Calculated properties

the reaction Hf(N(CH3)2)(Cp)* → Hf(N(CH3)2)* + (Cp)* on Si-terminated HfSi(210) (axes b < c < a) was studied in optB88-vdW//rev-vdW-DF2 (remark: the same calculation in rev-vdW-DF2 missed its lab check; the saddle has no imaginary mode on a rigid slab; a much lower path may exist), where its activation energy from the adsorbed reactant equals 2.03 eV. Within RPBE//rev-vdW-DF2, the reaction Ir(acac)3* → Ir(CH3C(O)CC(CH3)O)(acac)2* + H* on Ir(111) precovered with 3.7 NH per nm² (1.61 nm² cell, acac: acetylacetonate) (remark: the layer has a lower arrangement that the search missed; the layer rearranges into a higher form than its reference, and a lower one may exist; the search may have missed a lower arrangement of the layer; the reactant is unbound in this method, so this means little) is found to have an activation energy from the adsorbed reactant of 0.66 eV. the reaction CH2CO* → CH2* + CO* on Al/Ru-terminated RuAl(110) was studied in r2SCAN+rVV10//rev-vdW-DF2 (remark: the same calculation in rev-vdW-DF2 missed its lab check; the saddle is mainly another motion than the bond's breaking; the slab's lower magnetic state isn't used), where its activation energy from the adsorbed reactant equals 0.70 eV and its energy of the activated complex relative to the reactant in the gas phase equals -1.67 eV. the reaction Rh(cod)(Cp)* → Rh(cyclo[CH2CH2CHCHCH2CHCHCH])(Cp)* + H* on Rh(111) precovered with 7.6 CO per nm² (1.57 nm² cell, cod: 1,5-cyclooctadiene) was studied in rev-vdW-DF2 (remark: this method missed its lab check on clean surfaces' barriers; the barrier may be too high, as the path starts above the reactants' lowest state), where its activation energy from the adsorbed reactant equals 1.11 eV and its ΔETS relative to the clean surface (gas-phase reference for both) equals -0.67 eV. Within optB88-vdW//rev-vdW-DF2, the dissociation of adsorbed Si2H6 into adsorbed SiH3SiH2 and H on CO-precovered Ni/Si-terminated NiSi(111) (8.6 CO/nm²) (1.16 nm² of surface per periodic cell) (remark: the same calculation in rev-vdW-DF2 missed its lab check on clean surfaces' barriers; the surface itself rearranges; the layer rearranges into a higher form than its reference, and a lower one may exist) is found to have an activation energy from the adsorbed reactant of 1.31 eV, an activation energy of the reverse reaction from the separately adsorbed products of 1.18 eV and an energy of the activated complex relative to the reactant in the gas phase of 0.83 eV. the surface reaction SiF2* → SiF* + F* over ZrSi2(021), Si-terminated, axes c < a < b was studied in optB88-vdW//rev-vdW-DF2 (remark: the same calculation in rev-vdW-DF2 missed its lab check; the barrier may be too low, as DFT didn't follow the whole path), where its activation energy from the adsorbed reactant equals 0.65 eV and its energy of the activated complex relative to the reactant in the gas phase equals -1.38 eV. Within RPBE//rev-vdW-DF2, the reaction Co(CO)4* → Co(CO)3* + CO* on Co/Si-terminated CoSi(100) precovered with 12.8 H per nm² (1.17 nm² cell) (remark: the layer rearranges into a higher form than its reference, and a lower one may exist; it may split as it lands; further bonds break past the saddle; the reactant is unbound in this method, so this means little) is found to have an activation energy from the adsorbed reactant of 0.44 eV. cyclo[C(CH2O)CHCHCHCH]_ads → cyclo[C(CHO)CHCHCHCH]_ads + H_ads at the platinum (111) surface was studied in RPBE//rev-vdW-DF2, where its activation energy from the adsorbed reactant equals 0.45 eV. CH3C* dissociating to CH2C* + H* on Al/Cu-terminated θ-CuAl2(101) was studied in r2SCAN+rVV10//rev-vdW-DF2 (remark: the same calculation in rev-vdW-DF2 missed its lab check), where its activation energy from the adsorbed reactant equals 0.91 eV. the reaction Hf(cyclo[CCHCHCHCH])(NH)Cl* → Hf(cyclo[CCHCHCHCH])(NH)* + Cl* on Hf/N-terminated HfN(100) was studied in r2SCAN+rVV10//rev-vdW-DF2 (remark: the same calculation in rev-vdW-DF2 missed its lab check), where its activation energy from the adsorbed reactant equals 0.87 eV. hydrogen transfer from adsorbed BH2OCH(CH2N(CH3)2)(CH3) to the Ni(111) surface leaving adsorbed BHOCH(CH2N(CH3)2)(CH3) was studied in RPBE//rev-vdW-DF2 (remark: a lower, chelated state may have been missed), where its activation energy from the adsorbed reactant equals 0.02 eV. Within RPBE//rev-vdW-DF2, the reaction RuO4* → RuO3* + O* on Ru/Si-terminated CsCl-type RuSi(110) precovered with 16.5 Ru per nm² (0.97 nm² cell) (remark: the surface itself rearranges; it may split as it lands; the program warned about an electronic state) is found to have an activation energy from the adsorbed reactant of 0.05 eV.